formula	case	method	remark	quadrupole coupling C_Q of ¹⁷O [MHz]
a-InGaZnO (In:Ga:Zn = 1:3:6)	O atom (bonded to 1 In, 2 Ga and 1 Zn; 3.72 Å from the defect) at interstitial H (charge -1; as a hydroxyl; nearest metals Zn at 2.5 Å, Ga at 2.5 Å, Zn at 2.5 Å, Ga at 2.7 Å and Zn at 3.0 Å)	HSE06 on r2SCAN geometries	such values missed their lab check; a learned potential made the glass; metals trap two of the electrons, and in HSE06 such forms are almost never as stable as charge +1; includes a lasting rearrangement of the glass; the sign means little, as η is near 1	3.73